Calculations on gaseous CoCp(chd) (name: (1,3-cyclohexadiene)(cyclopentadienyl)cobalt) with ωB97X-D3(BJ) yield a Hirshfeld charge q(Co) of 0.09 e, a Hirshfeld charge of the cyclopentadienyl ligand of -0.02 e and a Hirshfeld charge on the 1,3-cyclohexadiene ligand of -0.07 e.